Simulation summary

formula & functional & remark & molar enthalpy of reaction at 298 K [kJ mol⁻¹] \\
\hline
gas-phase reaction cyclo[CH(CH(CH3)2)CH2CH2CH(CH3)CH2CH2] → cyclo[CH(CH3)CH2CH2CHCH2CH2] + CH3CHCH3 & rev-vdW-DF2//PBE0-D3(BJ) & not checked against measurements & 326.4 \\